Computed values

Within TASK, H interstitial close to the Ge(001)/Al2O3 interface (0.7 Å into the amorphous Al2O3 from interface 1, the upper (001) face of Ge against Al2O3, bonded to 1 O at charge +1, bonded to 1 O at charge -1) (remark: one site in one model; includes a wider rearrangement of the stack; the H stays a proton, with its electrons on the stack's own atoms; its depth differs with its charge; the same calculation in HSE06 missed its lab check) is found to have a Fermi energy relative to the Ge VBM at which charge states +1 and -1 are equally stable of 0.47 eV.
a Ge vacancy near the GeO2/Ge(001) interface (0.9 Å into the Ge from interface 1, at a site bonded to 2 Ge + 2 O) was studied in TASK (remark: one site in one model; one charge is only metastable; includes a wider rearrangement of the stack; not converged with the cell's size; the same calculation in HSE06 missed its lab check), where its Fermi energy relative to the Ge VBM at which charge states -2 and -3 are equally stable equals 0.94 eV.